rVV10 gives neutral antisite germanium on the antimony sublattice in Sc2GeSb2Te7 (P-3m1, No. 164) (36-atom cell, from the pure elements) an E_form of 0.31 eV.
r²SCAN gives the neutral gold vacancy (site 2 of 2) in Au3Cr (I4/mmm, No. 139) (32-atom cell, Au-rich) (remark: doubtful) an E_form of 0.82 eV.
GGA-PBEsol predicts that the neutral indium vacancy (site 5 of 7) in In7N6As (P1, No. 1) (28-atom cell, from the pure elements) has an E_form of 2.77 eV.
rVV10 predicts that a neutral Nb vacancy in NbCoTe2 (P3m1) (36-atom cell, from the pure elements) has an E_form of 2.53 eV.
MACE-MPA-0+D3(BJ) (machine-learned potential) gives the neutral oxygen vacancy in Pd3Na2O4 (Immm, No. 71) (36-atom cell, from the pure elements) an E_form of 3.20 eV.
r²SCAN gives neutral antisite niobium on the iron sublattice in NbFeSr2O6 (P21/c, No. 14) (40-atom cell, from the pure elements) (remark: not the ground state) an E_form of -3.38 eV.
r²SCAN predicts that the neutral indium vacancy (site 3 of 3) in AlGa4In3N8 (R3m, No. 160) (48-atom cell, from the pure elements) has an E_form of 5.94 eV.
TM gives the neutral platinum self-interstitial in Pt5Se8Te2 (P-3m1, No. 164) (45-atom cell, from the pure elements) (remark: doubtful: it includes the strain energy of another functional's geometry) an E_form of 1.27 eV.
GGA-PBEsol predicts that the neutral chlorine self-interstitial in YK3Cl6 (R-3, No. 148) (30-atom cell, from the pure elements) (remark: doubtful: the cell, or its vacuum, may be too small for this result) has an E_form of 0.66 eV.
r²SCAN gives the neutral molybdenum vacancy (site 1 of 3) in Mo3Ta3Hf2C8 (P1, No. 1) (32-atom cell, from the pure elements) an E_form of 2.76 eV.
SevenNet-l3i5 (machine-learned potential) gives the neutral scandium vacancy in In3HfSc2 (P4/mmm, No. 123) (24-atom cell, from the pure elements) an E_form of 1.39 eV.
r²SCAN gives the neutral vanadium vacancy in PdVS2 (P-6m2, No. 187) (36-atom cell, from the pure elements) an E_form of 4.50 eV.